Simulation summary

orthorhombic Ag<sub>7</sub>Al<sub>3</sub>(051) (space group Amm2) by r2SCAN => surface energy γ 0.90 J m⁻²
zinc-blende ZnS (space group F-43m) by Boltzmann equation in r2SCAN => ratio of coherence conductivity κ<sub>c</sub> to total lattice thermal conductivity κ<sub>L</sub> at 300 K (BTE with the r2SCAN functional) 1.07 %, ratio of maximum to minimum directional lattice thermal conductivity at 300 K from the Boltzmann transport equation with the r2SCAN functional 1.00, lowest directional κ<sub>L</sub> at 300 K (r2SCAN, phonon BTE) 36.06 W m-1 K-1, mean phonon Γ/ω (r2SCAN, 300 K) 1.8 %, orientation-averaged phonon thermal conductivity at 300 K from r²SCAN Boltzmann transport calculations 36.06 W m-1 K-1 [experiment: thermal conductivity = 27 W/(m K) (m-ZnS grade)]
hexagonal C40 titanium disilicide(0001) by r2SCAN => surface energy γ 1.88 J m⁻²
BiGaTeO6 (space group P312) by HSE06 => κ<sub>L</sub> along the highest-κ<sub>L</sub> direction (BTE, HSE06, 300 K) 5.00 W m-1 K-1
tetragonal AsBeLi (space group P4/nmm), temperature: 300 by Boltzmann equation in the hybrid HSE06 => direction-averaged lattice thermal conductivity κ<sub>lat</sub> at 300 K from the HSE06 phonon BTE 8.81 W m-1 K-1, lowest directional lattice thermal conductivity at 300 K from the Boltzmann transport equation with HSE06 5.11 W m-1 K-1, max-to-min anisotropy ratio of the phonon thermal conductivity at 300 K from HSE06 BTE calculations 2.08, mean relative phonon linewidth at 300 K (BTE, HSE06) 2.82 %, fractional contribution of the wave-like channel to κ<sub>ph</sub> at T = 300 K (BTE, HSE06 force constants) 1.76 %
monoclinic LaN<sub>3</sub>Ta (space group C2/m), temperature: 300, grain: 20 by r2SCAN => r2SCAN-BTE phonon thermal conductivity at 300 K, maximised over all directions 10.02 W m-1 K-1, average lattice thermal conductivity κ<sub>L</sub> at 300 K without isotope scattering (Boltzmann transport equation, r2SCAN) 8.17 W m-1 K-1, relative weight of four-phonon processes in the scattering of heat-conducting phonons at 300 K (r2SCAN Boltzmann transport) 2.5 %, κ-weighted median phonon MFP (r2SCAN, BTE, 300 K) 40.0 nm, BTE-calculated LTC along the a axis at 300 K using r2SCAN 6.65 W m-1 K-1, b-axis lattice thermal conductivity at 300 K from the Boltzmann transport equation with r2SCAN 10.02 W m-1 K-1
hexagonal InPtSc (space group P-62m) by r2SCAN => electron-phonon resistivity at 300 K 50.5 μΩ cm
antiperovskite Nd3InN (space group Pm-3m), (210) surface by r2SCAN => electron work function 2.84 eV
triclinic S<sub>3</sub>Sb<sub>16</sub>Se<sub>21</sub> (space group P-1) by r2SCAN => calculated Kane energy at the minimum direct band gap 0.34 eV
X2-scandium oxyorthosilicate (space group C2/c) by the Bethe-Salpeter equation for an X-ray absorption spectrum (on r2SCAN's bands) => O K-edge XANES first-peak cross section (BSE) 1.83 Mb
trigonal CaP<sub>2</sub>Zn<sub>2</sub> (space group P-3m1) by r2SCAN's bands and phonons, by Fröhlich's formula => Fröhlich parameter max(α<sub>e</sub>, α<sub>h</sub>) with r²SCAN phonons 0.6
Zn8Te7S (space group F-43m) by r2SCAN => high-frequency dielectric constant ε<sub>∞</sub> (r2SCAN) 7.65
NaMg9Ag2 (space group I41/amd) by r2SCAN => net magnetic moment μ 0.00 μB per atom
cubic Mo<sub>3</sub>Si<sub>4</sub> (space group I-43d) by r2SCAN, with independent particles => imaginary part of the film's refractive index at 193 nm 2.38, n<sub>film</sub>(193 nm) 2.08
trigonal GeInO<sub>3</sub> (space group P-31m) by r2SCAN => calculated minimum direct band gap 2.61 eV
monoclinic silver sulfite (Ag<sub>2</sub>SO<sub>3</sub>) (space group P2<sub>1</sub>/c), (102)-oriented surface by r2SCAN => surface energy γ 0.28 J m⁻²